Computed values

| Formula | Space group | Theory | Result |
|---|---|---|---|
| InGe3SbTe5 | R3m | r2SCAN+rVV10 | density 6.34 g/cm³; energy above competing phases 80 meV/atom; cohesive energy 3.11 eV/atom |
| Pa2Si2O9 | Pmmn, orthorhombic | r²SCAN | density 5.64 g/cm³; energy above competing phases 15 meV/atom; cohesive energy 7.12 eV/atom |
| Zr3BeB3N | R3m, rhombohedral | r²SCAN | density 6.11 g/cm³; energy above competing phases 30 meV/atom; cohesive energy 6.65 eV/atom; states at Fermi level 0.12 per eV per atom |
| MgNiO2 | R-3m, rhombohedral | r2SCAN+U+rVV10 | density 5.22 g/cm³; energy above competing phases 12 meV/atom |
| Sc3HfN4 | P63/mmc, hexagonal | r²SCAN | density 6.72 g/cm³; energy above competing phases 74 meV/atom; states at Fermi level 0.26 per eV per atom |
| V2NH | P-3m1, trigonal | GGA-PBEsol | density 6.08 g/cm³; states at Fermi level 0.65 per eV per atom |
| Ca4SnO5 | I4, tetragonal | r2SCAN+rVV10 | density 4.21 g/cm³; energy above competing phases 121 meV/atom; cohesive energy 5.49 eV/atom |
| GeAs4 | R-3m, rhombohedral | rev-vdW-DF2 | density 6.16 g/cm³; energy above competing phases 136 meV/atom; states at Fermi level 0.48 per eV per atom |